{"formula": "baddeleyite-type HfO₂", "case": "Cu–Si complex (Cuᵢ–Si_Hf), C1-symmetric defect with net charge -1", "xc": "PBEsol at r2SCAN's lattice", "⟨d(Si–O)⟩ over 3 O neighbors of the defect Si [Å]": 1.713}